Simulation summary

TaKSe3 in P63mc was studied in r²SCAN+rVV10, where its interband absorption onset energy equals 0.47 eV, its solar energy absorption of an opaque layer equals 68 %, its VLT (10 nm film) equals 34 %, its spectral width of the indefinite-permittivity range equals 0.00 eV and its absorptive part ε2 of the interband dielectric function averaged from 800 to 2500 nm equals 3.3.

ZnBaSbF in P4/nmm was studied in r²SCAN, where its interband absorption onset energy equals 1.99 eV, its solar energy absorption of an opaque layer equals 69 %, its VLT (10 nm film) equals 52 %, its spectral width of the indefinite-permittivity range equals 0.02 eV and its absorptive part ε2 of the interband dielectric function averaged from 800 to 2500 nm equals 0.09.

Within r²SCAN+U, SFMO in C2/m is found to have an interband absorption onset energy of 0.73 eV, a solar energy absorption of an opaque layer of 82 %, a VLT (10 nm film) of 93 %, a spectral width of the indefinite-permittivity range of 0.10 eV and an absorptive part ε2 of the interband dielectric function averaged from 800 to 2500 nm of 3.7.

MnH2Se2 in C2/m was studied in r²SCAN+rVV10, where its interband absorption onset energy equals 0.66 eV, its solar energy absorption of an opaque layer equals 63 %, its VLT (10 nm film) equals 48 %, its spectral width of the indefinite-permittivity range equals 0.00 eV and its absorptive part ε2 of the interband dielectric function averaged from 800 to 2500 nm equals 8.7.

Within r²SCAN, RbAmO2 in P63/mmc is found to have an interband absorption onset energy of 0.76 eV, a solar energy absorption of an opaque layer of 85 %, a VLT (10 nm film) of 84 %, a spectral width of the indefinite-permittivity range of 0.00 eV and an absorptive part ε2 of the interband dielectric function averaged from 800 to 2500 nm of 1.8.

BiSnBa2P in P21/m was studied in r²SCAN+rVV10, where its interband absorption onset energy equals 0.46 eV, its solar energy absorption of an opaque layer equals 63 %, its VLT (10 nm film) equals 36 %, its spectral width of the indefinite-permittivity range equals 0.00 eV and its absorptive part ε2 of the interband dielectric function averaged from 800 to 2500 nm equals 5.1.

Within r²SCAN+rVV10, SnGaTlSe3 in Cmcm is found to have an interband absorption onset energy of 0.53 eV, a solar energy absorption of an opaque layer of 63 %, a VLT (10 nm film) of 37 %, a spectral width of the indefinite-permittivity range of 0.00 eV and an absorptive part ε2 of the interband dielectric function averaged from 800 to 2500 nm of 4.2.

Within r²SCAN+rVV10, Ga3AsTe3 in Cm is found to have an interband absorption onset energy of 0.99 eV, a solar energy absorption of an opaque layer of 65 %, a VLT (10 nm film) of 41 %, a spectral width of the indefinite-permittivity range of 0.00 eV and an absorptive part ε2 of the interband dielectric function averaged from 800 to 2500 nm of 1.1.